NaV4O10 (space group P21/m) by r2SCAN+U → magnetization M 0.07 μ_B/atom
SiO2 (space group C2221) by r2SCAN → magnetization M 0.00 μ_B/atom
LTO La2NiO4 by r2SCAN → magnetization M 0.00 μ_B/atom
Mg2BeF6 (space group P312) by r2SCAN0 → magnetization M 0.00 μ_B/atom